Calculated properties

crystal, space group, theory, remark, result
AgInTe2, P-4m2, HSE06 with spin–orbit coupling, -, undoped electrical conductivity over relaxation time along the a axis at room temperature 0.00011 ×10¹⁸ per Ω m s; undoped electrical conductivity over relaxation time along the a axis at 600 K 0.028 ×10¹⁸ per Ω m s; undoped electrical conductivity over relaxation time along the a axis at 900 K 0.22 ×10¹⁸ per Ω m s; intrinsic c-axis conductivity normalised by the relaxation time τ at room temperature 9.9e-05 ×10¹⁸ per Ω m s; intrinsic c-axis conductivity normalised by the relaxation time τ at 600 K 0.025 ×10¹⁸ per Ω m s; intrinsic c-axis conductivity normalised by the relaxation time τ at 900 K 0.21 ×10¹⁸ per Ω m s
Mg₅BaSi₃, "Cmcm, No. 63", r2SCAN with spin–orbit coupling, "The undoped crystal's own electrons and holes change the coefficient by 10 μV/K or more up to 10¹⁹ per cm³ at 300 K, up to 10²⁰ at 600 K and up to 10²⁰ at 900 K, and the second set's often at heavier doping and lower temperature too. Those values, of which some even have their sign reversed, hang on the overlap, and on giving electrons and holes the same relaxation time. r2SCAN can close a real gap. HSE06 gives these bands a gap of 0.07 eV", undoped electrical conductivity over relaxation time along the a axis at room temperature 2.5 ×10¹⁸ per Ω m s; undoped electrical conductivity over relaxation time along the a axis at 600 K 8.0 ×10¹⁸ per Ω m s; undoped electrical conductivity over relaxation time along the a axis at 900 K 16 ×10¹⁸ per Ω m s; intrinsic σ/τ along b at room temperature 4.9 ×10¹⁸ per Ω m s; intrinsic σ/τ along b at 600 K 11 ×10¹⁸ per Ω m s; intrinsic σ/τ along b at 900 K 18 ×10¹⁸ per Ω m s